1. a Ge dangling bond (backed by three Ge) with added F near the interface of HfO2 on Ge(001), 0.6 Å into the Ge from interface 2, the lower (001) face of Ge against HfO2: r2SCAN meta-GGA (remark: one site in one model; the site was built around H, so may be tight; a lower structure may be missing; the passivant also bonds to other atoms; not checked against measurements) binding energy Eb (> 0 if bound) with respect to the F interstitial 7.1 Å deep in Ge, for EF at the Ge VBM 2.05 eV, binding energy relative to interstitial F at a depth of 7.1 Å in the Ge (positive if bound) with the Fermi level at Ge midgap 1.79 eV, binding energy Eb vs. F_i located 7.1 Å into the Ge (EF at the Ge CBM, positive = bound) 1.53 eV